* Al4As3Sb [Cm], Si substituting for Al (site 4 of 4), +1.2% biaxial strain in the (10-10) plane (indexed on the ordered cell), 1 in 16: PBEsol unit-cell parameter a 7.039 Å, length of lattice vector b 4.149 Å, lattice constant c 13.77 Å, mean dopant–neighbour distance over the 4 closest atoms 2.516 Å, volume change per atom -0.233 %
* TaHfBa2O6 [P4/mmm]: PBE unit-cell parameter a 4.155 Å, lattice constant c 8.320 Å
* Ga5In2P5As2 [R3m], Se substituting for As (site 2 of 2), 25% Se doping: PBE unit-cell parameter a 4.053 Å, lattice constant c 69.73 Å, mean dopant–neighbour distance over the 4 closest atoms 2.576 Å, volume change per atom 1.583 %
* Sb4SeTe5 [P2/m], Si substituting for Sb (next to 2 Se and 4 Te), 12.5% Si doping: rev-vdW-DF2 unit-cell parameter a 7.267 Å, length of lattice vector b 4.213 Å, lattice constant c 10.38 Å, mean dopant–neighbour distance over the 6 closest atoms 2.917 Å, volume change per atom -3.099 %
* Ga2SeS [P-3m1]: PBE+D3(BJ) unit-cell parameter a 3.693 Å, lattice constant c 15.69 Å, density 4.489 g/cc, avg. NN distance rNN 2.418 Å, mean interlayer d-spacing 7.847 Å
* Li2CrO4 [Cmcm]: PBEsol unit-cell parameter a 5.663 Å, length of lattice vector b 8.437 Å, lattice constant c 6.237 Å
* Sn2HfGeO8 [Imm2]: r2SCAN unit-cell parameter a 6.633 Å, length of lattice vector b 6.662 Å, lattice constant c 6.258 Å
* SrBa3Si8 [C2/m]: PBEsol unit-cell parameter a 12.51 Å, length of lattice vector b 4.022 Å, lattice constant c 12.47 Å
* Cd3Mg2Te5 [Cm], Hg substituting for Cd (site 2 of 3), 1 in every 9 substituted: PBEsol unit-cell parameter a 7.938 Å, length of lattice vector b 4.583 Å, lattice constant c 18.82 Å, mean dopant–neighbour distance over the 4 closest atoms 2.820 Å, volume change per atom 0.068 %
* TaWS2Se2 [P3m1], Nb substituting for Ta (next to 3 S and 3 Se), 1 in 6: PBE+D3(BJ) unit-cell parameter a 3.285 Å, lattice constant c 24.78 Å, mean dopant–neighbour distance over the 6 closest atoms 2.516 Å, volume change per atom -0.110 %
* Zn2Mg3O5 [R-3m]: PBEsol unit-cell parameter a 2.997 Å, lattice constant c 36.63 Å
* PtSSe [P21/m]: PBE+D3(BJ) unit-cell parameter a 4.767 Å, length of lattice vector b 3.676 Å, lattice constant c 6.361 Å, β (conventional cell) 90.25 deg
* Al2Zr4CS [P-3m1], P substituting for C, 1 in every 4 substituted: PBEsol unit-cell parameter a 3.404 Å, lattice constant c 14.64 Å, mean dopant–neighbour distance over the 6 closest atoms 2.464 Å, volume change per atom 2.270 %
* Ba2SbVO6 [Pm]: PBEsol unit-cell parameter a 3.992 Å, length of lattice vector b 6.310 Å, lattice constant c 7.203 Å, density 5.168 g/cc, avg. NN distance rNN 1.999 Å, β (conventional cell) 105.8 deg
* PtPd3SiGe3 [Pm]: PBE unit-cell parameter a 5.790 Å, length of lattice vector b 3.603 Å, lattice constant c 6.247 Å
* Sr2H3I [P-3m1], S substituting for I, 1 in every 4 substituted: PBE unit-cell parameter a 4.232 Å, lattice constant c 7.434 Å, mean dopant–neighbour distance over the 20 closest atoms 3.706 Å, volume change per atom -4.410 %